Calculated properties

[r2SCAN+D3(BJ)] orthorhombic cadmium tin oxide (CdSn5O6) (Pmm2), V_O^{×} center (site 4 of 4), supercell of 24 atoms: average outward displacement of the defect's nearest neighbors = -0.119 Å, largest displacement magnitude among host-lattice atoms = 0.541 Å
[DFT (PBE)] monoclinic Si4CGe3 (Pm), V_C^{×} center (site 2 of 2), supercell of 32 atoms: average outward displacement of the defect's nearest neighbors = 0.007 Å, largest displacement magnitude among host-lattice atoms = 0.386 Å
[DFT (PBEsol)] rhombohedral magnesium indium aluminum oxide (MgInAlO4) (R3m), In_Mg^{×} center, supercell of 28 atoms: average outward displacement of the defect's nearest neighbors = 0.097 Å, largest displacement magnitude among host-lattice atoms = 0.135 Å
[r2SCAN meta-GGA] Mg3CdZn2O6 (P3m1), neutral Mg vacancy (site 2 of 3), 36-atom cell: average outward displacement of the defect's nearest neighbors = 0.256 Å, largest displacement magnitude among host-lattice atoms = 0.356 Å
[DFT (PBEsol)] trigonal Si2CGe (P3m1), V_Ge^{×} center, supercell of 36 atoms: average outward displacement of the defect's nearest neighbors = -0.400 Å, largest displacement magnitude among host-lattice atoms = 0.532 Å
[DFT (PBEsol)] Ba3CaRu2O9 (P-3m1), neutral Ba vacancy (site 2 of 2), 30-atom cell: average outward displacement of the defect's nearest neighbors = 0.021 Å, largest displacement magnitude among host-lattice atoms = 0.145 Å
[DFT (PBEsol)] rhombohedral Li6SbAs (R-3m), V_Sb^{×} center, supercell of 32 atoms: average outward displacement of the defect's nearest neighbors = 0.038 Å, largest displacement magnitude among host-lattice atoms = 0.227 Å
[DFT (PBEsol)] cubic Sc-Zn-Al compound Sc2ZnAl (Fm-3m), V_Zn^{×} center, supercell of 32 atoms: average outward displacement of the defect's nearest neighbors = -0.075 Å, largest displacement magnitude among host-lattice atoms = 0.075 Å
[DFT-LDA] monoclinic gallium aluminum arsenide (Ga4AlAs5) (Cm), V_Ga^{×} center (site 1 of 4), supercell of 30 atoms: average outward displacement of the defect's nearest neighbors = -0.295 Å, largest displacement magnitude among host-lattice atoms = 0.331 Å
[PBE+D3(BJ)] rhombohedral BiSbSeTe2 (R3m), V_Te^{×} center (next to 3 Bi), supercell of 35 atoms: average outward displacement of the defect's nearest neighbors = -0.189 Å, largest displacement magnitude among host-lattice atoms = 0.236 Å
[r2SCAN meta-GGA] Hf2ZrTiO8 (I-42m), neutral Hf vacancy, 24-atom cell: average outward displacement of the defect's nearest neighbors = 0.336 Å, largest displacement magnitude among host-lattice atoms = 0.814 Å
[DFT (PBE)] TiSiN2O (Cc), neutral O vacancy, 30-atom cell: average outward displacement of the defect's nearest neighbors = -0.211 Å, largest displacement magnitude among host-lattice atoms = 0.287 Å
[PBE+D3(BJ)] TiSnSe4 (P-3m1), neutral Ti-on-Sn antisite, 24-atom cell: average outward displacement of the defect's nearest neighbors = -0.110 Å, largest displacement magnitude among host-lattice atoms = 0.114 Å
[DFT (PBE)] monoclinic Sn2GeSiO8 (C2/m), Si_Sn^{×} center, supercell of 36 atoms: average outward displacement of the defect's nearest neighbors = -0.197 Å, largest displacement magnitude among host-lattice atoms = 0.237 Å
[rVV10] trigonal ScGe2SbTe5 (P3m1), V_Te^{×} center (next to 3 Ge), supercell of 36 atoms: average outward displacement of the defect's nearest neighbors = 0.173 Å, largest displacement magnitude among host-lattice atoms = 0.548 Å
[r2SCAN+D3(BJ)] monoclinic NbSSe (Pm), Se_S^{×} center (site 2 of 2), supercell of 36 atoms: average outward displacement of the defect's nearest neighbors = 0.029 Å, largest displacement magnitude among host-lattice atoms = 0.039 Å
[DFT (PBE)] WFe2B3 (Amm2), neutral W vacancy, 36-atom cell: average outward displacement of the defect's nearest neighbors = -0.092 Å, largest displacement magnitude among host-lattice atoms = 0.120 Å
[r2SCAN meta-GGA] tetragonal hafnium tantalum carbide (Hf4TaC5) (I4/m), V_C^{×} center (next to 5 Hf and 1 Ta), supercell of 30 atoms: average outward displacement of the defect's nearest neighbors = 0.087 Å, largest displacement magnitude among host-lattice atoms = 0.126 Å
[r2SCAN meta-GGA] orthorhombic GeSi11 (Pmm2), V_Si^{×} center (site 6 of 7), supercell of 24 atoms: average outward displacement of the defect's nearest neighbors = -0.091 Å, largest displacement magnitude among host-lattice atoms = 0.216 Å
[PBE+D3(BJ)] trigonal hafnium ditelluride (P-3m1), V_Hf^{×} center, supercell of 27 atoms: average outward displacement of the defect's nearest neighbors = -0.014 Å, largest displacement magnitude among host-lattice atoms = 0.030 Å
[DFT (PBEsol)] rock-salt TiN (Fm-3m), neutral N vacancy, 32-atom cell: average outward displacement of the defect's nearest neighbors = 0.091 Å, largest displacement magnitude among host-lattice atoms = 0.091 Å
[PBE+D3(BJ)] hexagonal Ga2TeSe (P-6m2), V_Se^{×} center, supercell of 32 atoms: average outward displacement of the defect's nearest neighbors = -0.119 Å, largest displacement magnitude among host-lattice atoms = 0.449 Å
[r2SCAN meta-GGA] double perovskite barium zinc tungstate, W_Zn^{×} center, supercell of 40 atoms: average outward displacement of the defect's nearest neighbors = -0.059 Å, largest displacement magnitude among host-lattice atoms = 0.059 Å
[PBE+D3(BJ)] WSeS (P-6m2), neutral Se-on-W antisite (next to 6 Se), 24-atom cell: average outward displacement of the defect's nearest neighbors = 0.130 Å, largest displacement magnitude among host-lattice atoms = 0.203 Å